{"formula": "H2S adsorbed on bare Re(0001)", "case": "coverage 0.95 per nm², intact", "xc": "RPBE", "remark": "at best metastable, as a reacted form is lower in r2SCAN+rVV10", "shortest bond from adsorbate S to surface Re [Å]": 2.44}